Computed values

compound  system  functional  remark  result
O-site N near the a-SiO2/a-InGaZnO4 interface  at a depth of 6.3 Å in amorphous InGaZnO4 from interface 2  TASK  one site in one model; the glass itself may hold the carrier; includes a wider rearrangement of the stack; an unsure charge correction; its depth differs with its charge; the same calculation in HSE06 missed its lab check  transition level above valence band of amorphous InGaZnO4 (+5/+3) 0.97 eV
O-site N near the a-Al2O3/a-InGaZnO4 interface  2.6 Å deep in the a-Al2O3 layer measured from interface 2, bonded to 2 Al  TASK  one site in one model; one charge is only metastable; the glass itself may hold the carrier; not converged with the cell's size; its depth differs with its charge; the same calculation in HSE06 missed its lab check  transition level above valence band of amorphous InGaZnO4 (+3/+2) -0.35 eV
interstitial O near the interface of amorphous HfO2 on amorphous InGaZnO4  0.7 Å into the amorphous InGaZnO4 from interface 2, bonded to 1 Hf + 1 In + 1 O at charge +1, bonded to 2 Hf + 1 In at charge -2  r2SCAN meta-GGA  one site in one model; a metastable level in HSE06; the glass itself may hold the carrier; the defect moves or rebonds away from this site; the same calculation in HSE06 missed its lab check  transition level above valence band of amorphous InGaZnO4 (-1/-2) 1.45 eV